We ran DFT-r2SCAN on Ti4Ta9V5Ge6C12 (P3m1) and found that its strain at the best match to 4H-SiC(0001) that keeps its symmetry is 1.0 %, its smallest cell that fits 4H-SiC(0001) within 2% is 8 Å², its strain at the best simple match to 4H-SiC(0001) that keeps its symmetry is 1.0 % and its strain at the best simple match to 4H-SiC(0001) is 1.0 %.

When the HfTe$_{3}$ bilayer is calculated with r2SCAN+rVV10 (remark: this method failed a lab check: work of separation), the work of separation is 0.381 J/m².